TaWSSe₃ (space group P3m1), neutral W monovacancy (next to 6 Se), 36 atoms per supercell, pure elements as reference by HSE06 hybrid DFT (remark: doubtful: it includes the strain energy of another functional's geometry) → formation energy 5.86 eV